First-principles data

compound; space group; functional; result
TmPtIn; P6̄2m; r2SCAN meta-GGA; states at Fermi level with spin-orbit coupling 0.67 per eV per atom
YPtAl₄; Cmcm; r2SCAN meta-GGA; "states at Fermi level with spin-orbit coupling 0.32 per eV per atom; cohesive energy with spin-orbit coupling 4.72 eV/atom"